| Crystal | System | Functional | Remark | Result |
|---|---|---|---|---|
| pristine ruthenium (0001) substrate | C atom (bonded to N and 3 C; C-N 1.50 Å, C-C 1.52 to 1.53 Å) of intact adsorbed Mo(NtBu)2(NMe2)2, adsorbed at an areal density of 0.63/nm² | PBEsol ΔSCF on r²SCAN+rVV10 geometries | its lab check passed, but had no case like this; partly dissociated, with a bond stretched by over 18% | BE(C 1s) relative to the Fermi edge with single-line experimental calibration 285.69 eV |
| pristine copper (100) substrate | C atom (bonded to 3 C and Ru) of intact adsorbed Ru(EtCp)2, adsorbed at an areal density of 0.99/nm² | RPBE ΔSCF on r²SCAN+rVV10 geometries | its lab check passed, but had no case like this; partly dissociated, with a bond stretched by over 18% | BE(C 1s) relative to the Fermi edge with single-line experimental calibration 284.87 eV |
| α-cristobalite SiO2(101) with 2.4 OSiMe3 and 2.4 OH per nm² | C atom (in a molecule with no bond to the surface; bonded to 3 H and N; one of 4 alike) of intact adsorbed Zr(NEtMe)4, coverage 0.61 per nm² | r²SCAN ΔSCF on r²SCAN+rVV10 geometries | its lab check passed, but had no case like this; one of several forms of this termination | C 1s binding energy (referenced to the vacuum level of the adsorbate-free surface, calibrated to one measured line) 290.00 eV |
| p(2×2)-O/Ir(111) (0.25 ML, fcc hollow) | C atom (bonded to H, 2 C and Ir; C-C 1.45 to 1.53 Å, C-Ir 2.17 Å) of intact adsorbed (1,3-cyclohexadiene)(methylcyclopentadienyl)iridium, adsorbed at an areal density of 0.98/nm² | PBEsol ΔSCF on r²SCAN+rVV10 geometries | its lab check passed, but had no case like this; partly dissociated, with a bond stretched by over 18%; a bond of the surface opens | BE(C 1s) relative to the Fermi edge with single-line experimental calibration 283.63 eV |
| hydroxylated wurtzite ZnO(0001), with 5.6 bridging OH per nm² | C atom (in C4H10AlO; bonded to 3 H and C; one of 2 alike) of the adsorbed product of the step O-H* + AlMe2(OiPr) → O-AlMe(OiPr)* + CH4, coverage 0.92 per nm² | PBEsol ΔSCF on r²SCAN+rVV10 geometries | its lab check passed, but had no case like this; the slab has an unscreened polarization field; the slab's own field lowers the top's lines by roughly 0.2 eV against the substrate's; the product may have lower forms | C 1s binding energy (referenced to the vacuum level of the adsorbate-free surface, calibrated to one measured line) 288.29 eV |
| bare diamond(100), with symmetric dimers (2×1) | C atom (in C4H12NSi; bonded to 3 H and Si; one of 2 alike) of reacted SiMe3(NMe2) (split into C4H12NSi (on C) and CH3 (on C)), coverage 0.99 per nm² | HSE06 ΔSCF on r²SCAN+rVV10 geometries | its lab check passed, but had no case like this; other products may be lower | C 1s binding energy (referenced to the vacuum level of the adsorbate-free surface, calibrated to one measured line) 289.77 eV; C 1s core-level shift with respect to the substrate line -1.23 eV |
| pristine rhodium (111) substrate | C atom (in C3H9Si; bonded to 3 H and Si; one of 3 alike) of the adsorbed product of the step SiMe3(NMe2) → SiMe3* + NMe2*, adsorbed at an areal density of 1.01/nm² | PBEsol ΔSCF on r²SCAN+rVV10 geometries | its lab check passed, but had no case like this; the product may have lower forms | BE(C 1s) relative to the Fermi edge with single-line experimental calibration 283.25 eV |
| β-Si3N4(0001) with 6.0 NH2 and 6.0 NH per nm² | C atom (in C5H4F3O2, which has no bond to the surface; bonded to 3 H and C) of reacted trifluoroacetylacetone (enol) (split into C5H4F3O2 (with no bond to the surface) and H (on N)), coverage 0.67 per nm² | HSE06 ΔSCF on r²SCAN+rVV10 geometries | its lab check passed, but had no case like this; other products may be lower | C 1s binding energy (referenced to the vacuum level of the adsorbate-free surface, calibrated to one measured line) 289.14 eV |
| amorphous HfO$_{2}$ surface with OH at an areal density of 6.7 nm⁻² | C atom (in a molecule with no bond to the surface; bonded to 3 H and S) of intact adsorbed MeSO3H, adsorbed at an areal density of 0.84/nm² | HSE06 ΔSCF on r²SCAN+rVV10 geometries | its lab check passed, but had no case like this; one small patch, and a learned potential made the glass; at best metastable, as a reacted form is lower | C 1s binding energy (referenced to the vacuum level of the adsorbate-free surface, calibrated to one measured line) 290.41 eV |
| hydroxylated bixbyite Y2O3(111), with 3.1 bridging OH per nm² | C atom (in C2H5O; bonded to 2 H, O and C) of reacted EtOH (split into C2H5O (on Y) and H (on O)), coverage 0.52 per nm² | HSE06 ΔSCF on r²SCAN+rVV10 geometries | its lab check passed, but had no case like this; other products may be lower | C 1s binding energy (referenced to the vacuum level of the adsorbate-free surface, calibrated to one measured line) 290.22 eV |
| bare cubic TaN(100), distorted | C atom (bonded to 3 H and Al) of intact adsorbed AlMe2Cl, coverage 0.65 per nm² | r²SCAN ΔSCF on r²SCAN+rVV10 geometries | its lab check passed, but had no case like this; the thin slab distorts; the surface is metastable, as it has a lower form; the slab is probably too thin, so it may be 0.4 eV off; the hole is probably overscreened in this small cell | BE(C 1s) relative to the Fermi edge with single-line experimental calibration 284.62 eV |
| clean 4H-SiC(11-20) surface | C atom (bonded to 3 H and Si; one of 3 alike) of intact adsorbed SiMe3Cl, adsorbed at an areal density of 0.93/nm² | PBEsol ΔSCF on r²SCAN+rVV10 geometries | its lab check passed, but had no case like this; at best metastable, as a reacted form is lower | C 1s binding energy (referenced to the vacuum level of the adsorbate-free surface, calibrated to one measured line) 290.16 eV; C 1s core-level shift with respect to the substrate line 2.06 eV |
| clean (-111)-oriented monoclinic ZrO$_{2}$ surface | C atom (in C2H5; bonded to 3 H and C) of the adsorbed product of the step ZnEt* → Zn* + Et* (earlier: ZnEt2 dissociates at its bond to Et), adsorbed at an areal density of 0.75/nm² | PBEsol ΔSCF on r²SCAN+rVV10 geometries | its lab check passed, but had no case like this; the product may have lower forms | C 1s binding energy (referenced to the vacuum level of the adsorbate-free surface, calibrated to one measured line) 289.36 eV |
| bare TiSi$_{2}$ (001) substrate (C54 phase) | C atom (bonded to N and 3 C; C-N 1.44 Å, C-C 1.54 Å) of intact adsorbed W(NtBu)2(NMe2)2, adsorbed at an areal density of 0.64/nm² | PBEsol ΔSCF on r²SCAN+rVV10 geometries | its lab check passed, but had no case like this; the thin slab distorts; the surface is metastable, as it has a lower form; partly dissociated, with a bond stretched by over 18%; a bond of the surface opens | BE(C 1s) relative to the Fermi edge with single-line experimental calibration 286.33 eV |
| hydroxylated α-Al$_{2}$O$_{3}$(0001) (15.3 bridging OH/nm²) | C atom (in C4H13AlN; bonded to 2 H, N and C) of the adsorbed product of the step O-H* + AlH3(NEtMe2) → O-AlH2(NEtMe2)* + H2, adsorbed at an areal density of 0.73/nm² | PBEsol ΔSCF on r²SCAN+rVV10 geometries | its lab check passed, but had no case like this; the product may have lower forms | C 1s binding energy (referenced to the vacuum level of the adsorbate-free surface, calibrated to one measured line) 290.22 eV |
| bare W(110) | C atom (in C11H10Co2O5; bonded to O and Co, and to 4 W of the surface) of the adsorbed product of the step CCTBA → CO* + C11H10Co2O5* (CCTBA dissociates at its Co-C bond), coverage 0.88 per nm² | r²SCAN ΔSCF on r²SCAN+rVV10 geometries | its lab check passed, but had no case like this; the product may have lower forms | BE(C 1s) relative to the Fermi edge with single-line experimental calibration 284.49 eV |
| bare Si(100), with buckled dimers (p(2×2)) | C atom (in C6H18N3Ti; bonded to 3 H and N; C-N 1.48 Å) of the adsorbed product of the step Ti(NMe2)4 → Ti(NMe2)3* + NMe2*, coverage 0.85 per nm² | r²SCAN ΔSCF on r²SCAN+rVV10 geometries | its lab check passed, but had no case like this; the product may have lower forms | C 1s binding energy (referenced to the vacuum level of the adsorbate-free surface, calibrated to one measured line) 291.28 eV |
| pristine platinum (111) substrate | C atom (in CO; bonded to O, and to 3 Pt of the surface; one of 2 alike) of the adsorbed product of the step W(CO)5* → W(CO)4* + CO* (earlier: W(CO)6 dissociates at its bond to CO), adsorbed at an areal density of 0.94/nm² | r²SCAN ΔSCF on r²SCAN+rVV10 geometries | its lab check passed, but had no case like this; the program warned about the relaxation's electronic state; the product may have lower forms | BE(C 1s) relative to the Fermi edge with single-line experimental calibration 285.72 eV |
| bare (100)-oriented germanium surface with asymmetric dimers in a primitive (2×2) pattern | C atom (bonded to 3 H and C; one of 2 alike) of intact adsorbed Ru(EtCp)2, adsorbed at an areal density of 0.78/nm² | PBEsol ΔSCF on r²SCAN+rVV10 geometries | its lab check passed, but had no case like this; partly dissociated, with a bond stretched by over 18% | C 1s binding energy (referenced to the vacuum level of the adsorbate-free surface, calibrated to one measured line) 289.88 eV |
| hydroxylated (001) face of anatase-phase TiO$_{2}$ bearing 4.7 terminal OH groups per square nanometer | C atom (in C4H9O; bonded to 3 H and C; one of 3 alike) of the adsorbed product of the step OH* + tBuOH → OtBu* + H2O, adsorbed at an areal density of 0.78/nm² | r²SCAN ΔSCF on r²SCAN+rVV10 geometries | the real surface's full reconstruction is left out; the product may have lower forms | C 1s binding energy (referenced to the vacuum level of the adsorbate-free surface, calibrated to one measured line) 289.84 eV |
| bare Ta(110) | C atom (in C5H5; bonded to H and 2 C, and to 2 Ta of the surface; one of 4 alike) of the adsorbed product of the step RuCp2 → Ru(C5H5)* + C5H5*, coverage 0.81 per nm² | PBEsol ΔSCF on r²SCAN+rVV10 geometries | its lab check passed, but had no case like this; the product may have lower forms | BE(C 1s) relative to the Fermi edge with single-line experimental calibration 284.25 eV |
| pristine cobalt (0001) substrate | C atom (bonded to H and 2 C, and to 3 Co of the surface) of intact adsorbed CoCp2, adsorbed at an areal density of 1.19/nm² | r²SCAN ΔSCF on r²SCAN+rVV10 geometries | its lab check passed, but had no case like this; partly dissociated, with a bond stretched by over 18%; at best metastable, as a reacted form is lower | BE(C 1s) relative to the Fermi edge with single-line experimental calibration 284.56 eV |
| pristine TiN (100) facet | C atom (in C2H5; bonded to 2 H and C, and to Ti of the surface) of the adsorbed product of the step ZnEt2 → ZnEt* + Et*, adsorbed at an areal density of 0.86/nm² | PBEsol ΔSCF on r²SCAN+rVV10 geometries | its lab check passed, but had no case like this; the product may have lower forms | BE(C 1s) relative to the Fermi edge with single-line experimental calibration 283.25 eV |
| pristine titanium (0001) substrate | C atom (in C6H5CoO; bonded to H, 2 C and Co; one of 4 alike) of the adsorbed product of the step CoCp(CO)2 → Co(C5H5)(CO)* + CO*, adsorbed at an areal density of 0.84/nm² | RPBE ΔSCF on r²SCAN+rVV10 geometries | its lab check passed, but had no case like this; the product may have lower forms | BE(C 1s) relative to the Fermi edge with single-line experimental calibration 284.53 eV |